Calculated properties

Q: What does HSE give for Sc4Sn3O12 (scandium tin oxide) (space group P-1) (carriers: electrons)?
A: The electron mass in HSE06, in the lightest direction is 0.44 mₑ, the electron mass in HSE06, in the heaviest direction is 0.51 mₑ, the assured density-of-states mass of the electrons in HSE06 is 0.45 mₑ, the complexity factor of the electrons in HSE06 is 1, the assured complexity factor of the electrons in HSE06 is 1 and the least vertical distance from the electrons' band to the next, near its edge, in HSE06 is 0.98 eV.

Task: estimate the HSE result for In3SbAsP (space group Cm) (carriers: electrons).
Answer: electron mass in HSE06, in the lightest direction 0.04 mₑ, electron mass in HSE06, in the heaviest direction 0.05 mₑ, assured density-of-states mass of the electrons in HSE06 0.04 mₑ, complexity factor of the electrons in HSE06 0.8, assured complexity factor of the electrons in HSE06 0.8 and least vertical distance from the electrons' band to the next, near its edge, in HSE06 1.74 eV

Q: What does HSE give for Cd2InGaGe2N6 (space group P1) (carriers: electrons)?
A: The electron mass in HSE06, in the lightest direction is 0.17 mₑ, the electron mass in HSE06, in the heaviest direction is 0.18 mₑ, the assured density-of-states mass of the electrons in HSE06 is 0.17 mₑ, the complexity factor of the electrons in HSE06 is 1, the assured complexity factor of the electrons in HSE06 is 1 and the least vertical distance from the electrons' band to the next, near its edge, in HSE06 is 2.63 eV.

Q: What does HSE give for CdZnBe2O4 (space group Pc) (carriers: electrons)?
A: The electron mass in HSE06, in the lightest direction is 0.35 mₑ, the electron mass in HSE06, in the heaviest direction is 0.41 mₑ, the assured density-of-states mass of the electrons in HSE06 is 0.37 mₑ, the complexity factor of the electrons in HSE06 is 1, the assured complexity factor of the electrons in HSE06 is 1 and the least vertical distance from the electrons' band to the next, near its edge, in HSE06, up to 5 eV is 3.30 eV.

Task: estimate the HSE result for SrEr2Te4 (strontium erbium telluride) (space group R-3m) (carriers: electrons) (remark: without spin-orbit coupling).
Answer: electron mass in HSE06, in the lightest direction 0.38 mₑ, electron mass in HSE06, in the heaviest direction 0.64 mₑ, assured density-of-states mass of the electrons in HSE06 1.23 mₑ, complexity factor of the electrons in HSE06 4.7, assured complexity factor of the electrons in HSE06 4.7 and least vertical distance from the electrons' band to the next, near its edge, in HSE06 0.62 eV

Q: What does HSE give for SnSe2 (tin selenide) (space group Fd-3m) (carriers: electrons)?
A: The electron mass in HSE06, in the lightest direction is 0.37 mₑ, the electron mass in HSE06, in the heaviest direction is 0.37 mₑ, the assured density-of-states mass of the electrons in HSE06 is 0.50 mₑ, the complexity factor of the electrons in HSE06 is 1.6, the assured complexity factor of the electrons in HSE06 is 1.6 and the least vertical distance from the electrons' band to the next, near its edge, in HSE06 is 0.02 eV.

Q: What does HSE give for BaMg2CdAl2Ge2O10F2 (space group C2) (carriers: electrons)?
A: The electron mass in HSE06, in the lightest direction is 0.41 mₑ, the electron mass in HSE06, in the heaviest direction is 0.45 mₑ, the assured density-of-states mass of the electrons in HSE06 is 0.42 mₑ, the complexity factor of the electrons in HSE06 is 1, the assured complexity factor of the electrons in HSE06 is 1 and the least vertical distance from the electrons' band to the next, near its edge, in HSE06 is 1.61 eV.

Task: estimate the HSE result for BaMg2ZnGa2Ge2O10F2 (space group C2) (carriers: electrons).
Answer: electron mass in HSE06, in the lightest direction 0.40 mₑ, electron mass in HSE06, in the heaviest direction 0.43 mₑ, assured density-of-states mass of the electrons in HSE06 0.41 mₑ, complexity factor of the electrons in HSE06 1, assured complexity factor of the electrons in HSE06 1 and least vertical distance from the electrons' band to the next, near its edge, in HSE06 1.46 eV

Q: What does HSE give for BaNiO2 (barium nickel oxide) (space group Cmcm) (carriers: electrons)?
A: The electron mass in HSE06, in the lightest direction is 0.50 mₑ, the electron mass in HSE06, in the heaviest direction is 1.75 mₑ, the assured density-of-states mass of the electrons in HSE06 is 1.25 mₑ, the complexity factor of the electrons in HSE06 is 2.2, the assured complexity factor of the electrons in HSE06 is 2.2 and the least vertical distance from the electrons' band to the next, near its edge, in HSE06 is 0.26 eV.

Task: estimate the HSE result for Ca7MgMn15BeP16 (space group P1) (carriers: electrons) (remark: without spin-orbit coupling).
Answer: electron mass in HSE06, in the lightest direction 0.41 mₑ, electron mass in HSE06, in the heaviest direction 1.48 mₑ, assured density-of-states mass of the electrons in HSE06 0.55 mₑ, complexity factor of the electrons in HSE06 0.7, assured complexity factor of the electrons in HSE06 0.6 and least vertical distance from the electrons' band to the next, near its edge, in HSE06 0.12 eV

Task: estimate the HSE result for Ga2Si2O7 (space group C2/c) (carriers: electrons).
Answer: electron mass in HSE06, in the lightest direction 0.38 mₑ, electron mass in HSE06, in the heaviest direction 0.47 mₑ, assured density-of-states mass of the electrons in HSE06 0.41 mₑ, complexity factor of the electrons in HSE06 1, assured complexity factor of the electrons in HSE06 1 and least vertical distance from the electrons' band to the next, near its edge, in HSE06 2.01 eV

Task: estimate the HSE result for Po4O4(SeO3)(TeO3)3 (space group P1) (carriers: electrons).
Answer: electron mass in HSE06, in the lightest direction 0.42 mₑ, electron mass in HSE06, in the heaviest direction 1.29 mₑ, assured density-of-states mass of the electrons in HSE06 0.70 mₑ, complexity factor of the electrons in HSE06 1.1, assured complexity factor of the electrons in HSE06 1.1 and least vertical distance from the electrons' band to the next, near its edge, in HSE06 0.43 eV